Computed values

## WMoGeSi3 (P4mm), neutral Mo vacancy, 24-atom cell
DFT-PBE results
DOS within ~0.4 eV of E_F: 0.221 states/eV per atom